Relaxed structures from a DFT study of interstitial Pd at the 90° Shockley partial in Ge (Fd-3m)

They can include metastable forms and reference structures, such as a clean host or a free molecule. Learned potentials proposed many of the starting structures, and made any amorphous part.

The defect in the dipole's cell (Ge576Pd), relaxed in r2SCAN:
577
Lattice="19.6782 -19.7375 0.0104 21.9969 19.7375 -0.0297 0 0 16.0607" pbc="T T T"
Ge 20.508 -16.858 0.015
Ge 22.789 -16.021 0.013
Ge 15.741 -13.562 0.012
Ge 22.697 -13.564 0.008
Ge 18.059 -12.737 0.013
Ge 24.975 -12.699 0.005
Ge 11.01 -10.296 0.016
Ge 18.023 -10.27 0.009
Ge 24.945 -10.259 0.001
Ge 20.345 -9.454 0.006
Ge 20.372 -6.991 0.007
Ge 15.733 -6.16 0
Ge 22.696 -6.171 0.002
Ge 29.565 -6.2 0.011
Ge 8.613 -6.145 0.008
Ge 29.596 -3.753 0.016
Ge 15.834 -3.69 0.001
Ge 22.799 -3.71 0.004
Ge 3.83 -2.879 0.02
Ge 18.207 -2.881 0
Ge 25.131 -2.894 -0.008
Ge 18.523 -0.428 0.007
Ge 1.135 0.413 0.033
Ge 20.858 0.414 -0.012
Ge 35.529 2.83 0.004
Ge 7.676 2.916 -0.007
Ge 21.155 2.867 -0.001
Ge 14.36 3.018 0.014
Ge 30.635 3.569 0.03
Ge 23.504 3.697 -0.001
Ge 37.834 3.709 -0.004
Ge 16.662 3.764 0.001
Ge 30.656 6.078 0.012
Ge 16.722 6.2 0.003
Ge 23.613 6.159 -0.003
Ge 33.003 6.936 -0.01
Ge 19.028 7.004 -0.004
Ge 25.955 6.971 0.001
Ge 25.984 9.441 -0.004
Ge 19.048 9.452 -0.001
Ge 14.457 10.259 0.02
Ge 21.352 10.279 -0.009
Ge 28.317 10.259 0.008
Ge 21.316 12.736 -0.011
Ge 28.291 12.738 -0.006
Ge 16.721 13.501 -0.018
Ge 23.62 13.562 -0.013
Ge 23.525 16.023 -0.013
Ge 18.899 16.832 -0.015
Ge 31.895 -2.915 0.11
Ge 3.499 -0.415 0.082
Ge 7.953 0.448 0.07
Ge 14.429 12.693 0.054
Ge 13.925 0.641 0.272
Ge 32.573 -0.546 0.778
Ge 11.606 0.648 1.302
Ge 34.882 -0.635 1.746
Ge 11.045 3 1.839
Ge 12.199 -6.083 1.942
Ge 12.234 -3.579 1.873
Ge 24.329 0.398 1.946
Ge 8.719 7.065 1.935
Ge 17.053 -16.853 2.023
Ge 19.347 -16.015 2.024
Ge 19.239 -13.558 2.018
Ge 26.127 -13.529 1.997
Ge 14.508 -12.795 2.018
Ge 21.541 -12.734 2.014
Ge 14.504 -10.298 2.01
Ge 21.505 -10.277 2.01
Ge 28.379 -10.251 1.98
Ge 16.842 -9.465 2.018
Ge 30.691 -9.493 1.998
Ge 9.84 -9.437 2.024
Ge 23.807 -9.443 2.01
Ge 30.681 -7.074 2.002
Ge 16.875 -6.985 2.021
Ge 23.833 -6.992 2.009
Ge 9.845 -6.928 2.011
Ge 19.219 -6.173 2.016
Ge 26.143 -6.176 2.002
Ge 5.035 -3.69 2.033
Ge 19.324 -3.706 2.02
Ge 26.234 -3.723 2.004
Ge 35.212 -3.037 2.005
Ge 21.672 -2.88 2.009
Ge 28.545 -2.916 2.039
Ge 7.357 -2.828 2.042
Ge 14.679 -2.818 1.985
Ge 28.828 -0.455 1.968
Ge 21.959 -0.425 1.994
Ge 17.492 0.422 2.035
Ge 39.383 0.421 1.995
Ge 4.268 2.884 2.014
Ge 17.721 2.878 2.012
Ge 24.663 2.851 1.991
Ge 34.172 3.53 2.003
Ge 27.062 3.635 1.983
Ge 20.043 3.703 2.008
Ge 6.512 3.766 1.979
Ge 13.274 3.897 1.995
Ge 27.133 6.119 1.994
Ge 34.164 6.052 1.993
Ge 20.148 6.16 2.004
Ge 13.301 6.302 2.007
Ge 29.495 6.918 2.034
Ge 15.61 7.035 2.011
Ge 22.468 6.992 2.002
Ge 29.51 9.423 2.011
Ge 15.611 9.463 2.021
Ge 22.501 9.454 2.001
Ge 17.905 10.278 2.006
Ge 24.822 10.278 2
Ge 17.866 12.721 2.005
Ge 24.796 12.745 1.998
Ge 20.153 13.552 1.999
Ge 27.116 13.579 2.001
Ge 20.054 16.003 1.992
Ge 22.332 16.844 1.992
Ge 22.027 19.307 2.006
Ge 32.962 -6.252 2.09
Ge 32.918 -3.816 2.137
Ge 15.178 -0.387 2.082
Ge 4.674 0.433 2.088
Ge 31.712 2.762 2.122
Ge 7.088 -0.357 2.196
Ge 31.117 0.357 2.489
Ge 11.743 -0.358 3.605
Ge 11.131 -2.766 3.908
Ge 38.192 -0.439 3.944
Ge 27.666 0.372 3.94
Ge 35.785 0.363 3.857
Ge 9.89 3.852 3.86
Ge 9.876 6.275 3.919
Ge 20.518 -16.852 4.032
Ge 22.796 -16.011 4.031
Ge 15.732 -13.583 4.02
Ge 22.694 -13.561 4.022
Ge 18.052 -12.751 4.022
Ge 24.981 -12.731 4.015
Ge 11.008 -10.304 4.027
Ge 18.024 -10.284 4.02
Ge 24.941 -10.287 4.013
Ge 20.345 -9.463 4.018
Ge 27.233 -9.469 3.995
Ge 13.336 -9.43 4.008
Ge 20.376 -7.001 4.017
Ge 27.235 -7.042 4.007
Ge 13.351 -6.925 3.984
Ge 29.544 -6.307 4.009
Ge 22.696 -6.17 4.015
Ge 8.683 -6.057 4.029
Ge 15.713 -6.132 4.025
Ge 29.566 -3.902 4.024
Ge 36.33 -3.779 4.041
Ge 15.787 -3.65 4.033
Ge 22.799 -3.713 4.011
Ge 8.671 -3.535 4.022
Ge 3.801 -2.889 4.03
Ge 18.181 -2.866 4.028
Ge 25.12 -2.889 4.006
Ge 3.481 -0.425 4.038
Ge 25.349 -0.432 3.988
Ge 1.156 0.423 4.015
Ge 20.865 0.413 4.033
Ge 28.166 2.806 4.036
Ge 35.495 2.831 3.983
Ge 14.296 2.906 3.978
Ge 21.166 2.868 4.011
Ge 7.625 3.014 4.013
Ge 16.608 3.709 4.014
Ge 23.517 3.695 3.998
Ge 37.817 3.687 3.991
Ge 16.7 6.163 4.015
Ge 23.624 6.163 4.003
Ge 33 6.924 4.011
Ge 19.01 6.981 4.009
Ge 25.969 6.976 3.997
Ge 12.162 7.071 4.011
Ge 19.038 9.432 4.008
Ge 12.153 9.49 4.017
Ge 26.003 9.457 4.001
Ge 14.464 10.251 4.033
Ge 21.341 10.267 4.009
Ge 28.341 10.294 4.009
Ge 21.307 12.724 4.006
Ge 28.339 12.79 4.002
Ge 16.717 13.517 4.023
Ge 23.609 13.551 4.004
Ge 23.505 16.008 3.999
Ge 18.898 16.843 3.996
Ge 18.495 -0.412 4.085
Ge 14.036 0.444 4.061
Ge 30.608 3.584 4.149
Ge 30.644 6.086 4.083
Ge 14.441 12.676 4.062
Ge 31.788 -2.986 4.186
Ge 8.054 0.626 4.299
Ge 31.216 -0.644 4.778
Ge 10.363 0.638 5.34
Ge 28.894 -0.652 5.765
Ge 10.925 2.979 5.868
Ge 17.023 -16.866 6.034
Ge 19.325 -16.03 6.037
Ge 19.227 -13.57 6.034
Ge 26.126 -13.513 6.037
Ge 14.556 -12.742 6.027
Ge 21.531 -12.745 6.031
Ge 14.529 -10.264 6.013
Ge 21.493 -10.289 6.029
Ge 28.387 -10.262 5.998
Ge 23.796 -9.462 6.02
Ge 30.686 -9.464 6.033
Ge 9.838 -9.444 6.035
Ge 16.862 -9.448 6.024
Ge 16.891 -6.979 6.021
Ge 23.814 -7.015 6.023
Ge 30.679 -7.043 6.04
Ge 9.844 -6.939 6.032
Ge 19.232 -6.17 6.023
Ge 26.119 -6.211 6.015
Ge 12.192 -6.092 6.008
Ge 26.175 -3.776 6.018
Ge 5.017 -3.712 6.026
Ge 19.34 -3.708 6.022
Ge 12.221 -3.589 5.983
Ge 28.476 -3.032 6.007
Ge 21.687 -2.878 6.02
Ge 35.168 -2.926 6.026
Ge 7.319 -2.825 6.018
Ge 34.892 -0.458 5.963
Ge 21.978 -0.425 6.031
Ge 24.31 0.42 6.01
Ge 39.359 0.409 5.951
Ge 4.275 2.897 6.027
Ge 17.706 2.872 6.025
Ge 24.634 2.872 6.019
Ge 13.235 3.74 5.995
Ge 20.039 3.695 6.016
Ge 27.006 3.686 6.015
Ge 34.319 3.666 6.028
Ge 6.524 3.79 6.041
Ge 34.233 6.142 6.014
Ge 13.269 6.186 6.002
Ge 20.145 6.157 6.017
Ge 27.11 6.156 6.018
Ge 8.735 7.044 5.954
Ge 15.576 6.988 6.022
Ge 22.469 6.98 6.012
Ge 15.594 9.428 6.035
Ge 22.5 9.443 6.013
Ge 29.497 9.456 6.028
Ge 17.897 10.243 6.017
Ge 24.822 10.263 6.01
Ge 17.87 12.685 6.014
Ge 24.79 12.73 6.008
Ge 20.148 13.552 6.011
Ge 27.108 13.56 6.008
Ge 20.058 16.01 6.007
Ge 22.34 16.848 6.006
Ge 22.045 19.316 5.986
Ge 32.977 -6.268 6.082
Ge 32.95 -3.845 6.134
Ge 14.632 -2.816 6.066
Ge 6.808 -0.387 6.128
Ge 4.506 0.43 6.068
Ge 17.318 0.428 6.094
Ge 31.995 2.802 6.136
Ge 29.463 6.97 6.051
Ge 14.893 -0.348 6.201
Ge 32.618 0.39 6.458
Ge 10.232 -0.391 7.618
Ge 27.916 0.346 7.842
Ge 10.852 -2.803 7.914
Ge 36.037 0.374 7.937
Ge 9.893 3.838 7.909
Ge 20.511 -16.857 8.044
Ge 22.791 -16.02 8.042
Ge 15.738 -13.566 8.041
Ge 22.699 -13.562 8.038
Ge 18.056 -12.739 8.043
Ge 24.977 -12.696 8.035
Ge 11.009 -10.296 8.045
Ge 18.023 -10.271 8.038
Ge 24.949 -10.254 8.031
Ge 13.346 -9.455 8.023
Ge 20.345 -9.453 8.036
Ge 27.251 -9.437 8.005
Ge 13.377 -6.967 7.999
Ge 20.374 -6.99 8.036
Ge 27.269 -6.997 8.022
Ge 15.731 -6.161 8.03
Ge 22.698 -6.167 8.032
Ge 29.577 -6.196 8.044
Ge 8.613 -6.144 8.037
Ge 36.326 -3.799 8.007
Ge 8.529 -3.668 8.027
Ge 15.832 -3.691 8.03
Ge 22.8 -3.706 8.033
Ge 3.83 -2.88 8.049
Ge 18.204 -2.881 8.029
Ge 25.131 -2.882 8.022
Ge 18.52 -0.428 8.038
Ge 25.5 -0.435 7.957
Ge 38.343 -0.439 7.99
Ge 20.853 0.415 8.018
Ge 28.205 2.812 7.98
Ge 35.53 2.815 8.034
Ge 7.676 2.915 8.023
Ge 21.152 2.868 8.029
Ge 14.36 3.018 8.044
Ge 23.5 3.699 8.027
Ge 37.831 3.705 8.026
Ge 16.663 3.764 8.03
Ge 30.649 6.094 8.039
Ge 16.722 6.201 8.032
Ge 23.61 6.161 8.027
Ge 9.868 6.259 7.962
Ge 33 6.935 8.018
Ge 12.167 7.033 8.005
Ge 19.029 7.003 8.026
Ge 25.951 6.974 8.027
Ge 25.982 9.444 8.025
Ge 12.161 9.453 8.011
Ge 19.049 9.451 8.028
Ge 14.461 10.247 8.045
Ge 21.352 10.278 8.021
Ge 28.314 10.265 8.037
Ge 21.316 12.736 8.019
Ge 28.289 12.741 8.024
Ge 16.721 13.503 8.012
Ge 23.62 13.561 8.017
Ge 23.524 16.021 8.015
Ge 18.897 16.831 8.013
Ge 29.611 -3.75 8.051
Ge 3.501 -0.416 8.112
Ge 1.137 0.413 8.063
Ge 7.954 0.447 8.101
Ge 30.618 3.591 8.058
Ge 14.436 12.677 8.075
Ge 31.922 -2.986 8.179
Ge 13.926 0.641 8.304
Ge 32.485 -0.645 8.725
Ge 11.607 0.648 9.333
Ge 34.793 -0.636 9.773
Ge 12.235 -3.577 9.903
Ge 11.046 3 9.869
Ge 19.239 -13.559 10.047
Ge 26.127 -13.531 10.027
Ge 14.508 -12.796 10.047
Ge 21.541 -12.734 10.043
Ge 14.503 -10.298 10.039
Ge 21.505 -10.277 10.04
Ge 28.378 -10.255 10.008
Ge 16.842 -9.465 10.048
Ge 30.691 -9.503 10.027
Ge 23.808 -9.443 10.04
Ge 30.683 -7.086 10.033
Ge 16.874 -6.985 10.05
Ge 23.833 -6.991 10.038
Ge 9.845 -6.925 10.04
Ge 19.218 -6.173 10.045
Ge 26.143 -6.175 10.03
Ge 12.199 -6.082 9.971
Ge 19.322 -3.705 10.048
Ge 26.233 -3.721 10.031
Ge 35.224 -3.028 10.036
Ge 21.669 -2.879 10.035
Ge 14.679 -2.817 10.016
Ge 28.786 -0.457 9.961
Ge 21.96 -0.424 10.02
Ge 24.33 0.402 9.97
Ge 39.378 0.418 10.016
Ge 4.268 2.883 10.044
Ge 17.72 2.88 10.043
Ge 24.657 2.857 10.023
Ge 34.177 3.529 10.028
Ge 27.052 3.649 10.013
Ge 20.043 3.703 10.04
Ge 6.512 3.765 10.008
Ge 13.274 3.896 10.025
Ge 27.129 6.131 10.024
Ge 34.163 6.053 10.022
Ge 20.147 6.16 10.035
Ge 13.301 6.301 10.038
Ge 15.611 7.033 10.041
Ge 22.467 6.991 10.034
Ge 8.718 7.062 9.964
Ge 29.507 9.433 10.04
Ge 22.5 9.454 10.033
Ge 17.905 10.276 10.035
Ge 24.822 10.278 10.031
Ge 17.866 12.72 10.033
Ge 24.796 12.745 10.029
Ge 20.153 13.552 10.028
Ge 27.116 13.579 10.032
Ge 20.054 16.002 10.02
Ge 22.332 16.844 10.021
Ge 22.024 19.306 10.031
Ge 17.055 -16.855 10.05
Ge 19.347 -16.016 10.053
Ge 9.84 -9.434 10.053
Ge 32.974 -6.301 10.118
Ge 5.034 -3.69 10.063
Ge 28.546 -2.92 10.068
Ge 7.356 -2.828 10.072
Ge 15.18 -0.386 10.114
Ge 4.675 0.432 10.118
Ge 17.494 0.423 10.068
Ge 31.709 2.773 10.13
Ge 29.49 6.931 10.061
Ge 15.612 9.46 10.052
Ge 32.965 -3.884 10.171
Ge 7.089 -0.357 10.226
Ge 31.059 0.373 10.404
Ge 11.743 -0.358 11.637
Ge 11.131 -2.766 11.938
Ge 27.652 0.417 11.923
Ge 35.783 0.353 11.863
Ge 9.89 3.852 11.89
Ge 9.875 6.274 11.949
Ge 15.733 -13.582 12.049
Ge 24.981 -12.732 12.044
Ge 18.023 -10.284 12.049
Ge 24.94 -10.289 12.042
Ge 20.344 -9.463 12.047
Ge 27.233 -9.471 12.023
Ge 13.339 -9.426 12.037
Ge 20.375 -7.001 12.046
Ge 27.235 -7.044 12.035
Ge 13.353 -6.922 12.014
Ge 29.546 -6.309 12.035
Ge 22.694 -6.172 12.043
Ge 29.584 -3.902 12.047
Ge 22.793 -3.713 12.038
Ge 25.115 -2.893 12.031
Ge 25.346 -0.433 12.016
Ge 38.192 -0.44 11.967
Ge 1.156 0.422 12.04
Ge 35.499 2.827 12.008
Ge 14.296 2.907 12.01
Ge 21.167 2.868 12.043
Ge 7.624 3.014 12.043
Ge 16.608 3.71 12.047
Ge 23.517 3.695 12.033
Ge 37.82 3.685 12.017
Ge 16.7 6.164 12.048
Ge 23.624 6.163 12.036
Ge 33.005 6.932 12.039
Ge 19.01 6.981 12.041
Ge 25.969 6.977 12.032
Ge 12.162 7.069 12.042
Ge 19.038 9.432 12.039
Ge 12.154 9.487 12.048
Ge 26.003 9.458 12.033
Ge 21.341 10.267 12.041
Ge 28.342 10.294 12.042
Ge 21.307 12.725 12.037
Ge 28.338 12.791 12.034
Ge 23.609 13.551 12.034
Ge 23.504 16.008 12.029
Ge 18.905 16.844 12.027
Ge 20.517 -16.853 12.061
Ge 22.796 -16.012 12.061
Ge 22.693 -13.562 12.052
Ge 18.053 -12.751 12.051
Ge 11.01 -10.298 12.055
Ge 8.683 -6.057 12.06
Ge 15.715 -6.13 12.055
Ge 36.34 -3.78 12.068
Ge 15.789 -3.649 12.063
Ge 8.671 -3.535 12.052
Ge 3.801 -2.889 12.06
Ge 18.183 -2.865 12.058
Ge 3.481 -0.425 12.066
Ge 18.502 -0.411 12.117
Ge 14.036 0.445 12.092
Ge 20.875 0.413 12.066
Ge 28.171 2.839 12.064
Ge 30.646 6.101 12.102
Ge 14.467 10.242 12.068
Ge 14.448 12.664 12.101
Ge 16.72 13.516 12.051
Ge 31.827 -3.02 12.18
Ge 30.613 3.603 12.159
Ge 8.053 0.626 12.329
Ge 31.349 -0.658 12.659
Ge 10.362 0.638 13.371
Ge 28.786 -0.714 13.725
Ge 10.924 2.98 13.899
Ge 14.536 -10.252 14.043
Ge 28.386 -10.262 14.027
Ge 23.788 -9.476 14.05
Ge 26.099 -6.242 14.043
Ge 12.193 -6.092 14.039
Ge 26.139 -3.817 14.04
Ge 12.221 -3.589 14.014
Ge 28.432 -3.086 14.018
Ge 7.318 -2.825 14.049
Ge 34.957 -0.476 13.993
Ge 39.365 0.409 13.973
Ge 13.234 3.742 14.026
Ge 20.039 3.695 14.048
Ge 34.347 3.705 14.048
Ge 13.269 6.187 14.034
Ge 20.145 6.157 14.048
Ge 34.25 6.171 14.043
Ge 8.734 7.044 13.984
Ge 22.47 6.98 14.045
Ge 22.5 9.443 14.045
Ge 17.896 10.244 14.048
Ge 24.822 10.263 14.043
Ge 17.87 12.686 14.044
Ge 24.79 12.73 14.039
Ge 20.149 13.553 14.042
Ge 27.108 13.559 14.04
Ge 20.06 16.011 14.039
Ge 22.342 16.849 14.038
Ge 22.049 19.316 14.012
Ge 17.022 -16.866 14.063
Ge 19.324 -16.032 14.066
Ge 19.224 -13.573 14.064
Ge 26.125 -13.514 14.067
Ge 21.528 -12.751 14.061
Ge 14.57 -12.726 14.057
Ge 21.486 -10.296 14.059
Ge 30.685 -9.463 14.063
Ge 9.839 -9.444 14.066
Ge 16.868 -9.442 14.055
Ge 16.894 -6.974 14.051
Ge 23.798 -7.033 14.052
Ge 30.676 -7.043 14.071
Ge 9.845 -6.939 14.063
Ge 32.975 -6.267 14.114
Ge 19.235 -6.167 14.053
Ge 5.017 -3.712 14.057
Ge 19.343 -3.706 14.052
Ge 21.69 -2.877 14.052
Ge 35.17 -2.946 14.056
Ge 14.633 -2.816 14.096
Ge 21.992 -0.425 14.066
Ge 4.504 0.43 14.098
Ge 17.321 0.428 14.125
Ge 24.331 0.415 14.055
Ge 4.274 2.897 14.058
Ge 17.707 2.872 14.057
Ge 24.639 2.869 14.052
Ge 32.022 2.87 14.129
Ge 27.011 3.683 14.058
Ge 6.523 3.79 14.071
Ge 27.114 6.154 14.052
Ge 15.575 6.99 14.057
Ge 29.469 6.962 14.085
Ge 15.594 9.43 14.074
Ge 29.5 9.451 14.059
Ge 32.944 -3.846 14.166
Ge 6.806 -0.387 14.158
Ge 14.895 -0.348 14.232
Ge 32.736 0.51 14.353
Pd 30.745 -0.669 15.148
Ge 10.231 -0.391 15.649
Ge 10.852 -2.804 15.945
Ge 27.946 0.32 15.882
Ge 9.892 3.84 15.94
Ge 27.247 -9.443 16.036
Ge 13.378 -6.966 16.03
Ge 36.327 -3.803 16.041
Ge 25.514 -0.45 16.011
Ge 38.371 -0.436 16.022
Ge 36.079 0.397 15.959
Ge 28.22 2.791 16.012
Ge 9.867 6.262 15.993
Ge 12.166 7.037 16.036
Ge 12.159 9.458 16.043
Ge 13.348 -9.454 16.054
Ge 27.26 -7.005 16.052
Ge 8.529 -3.669 16.057
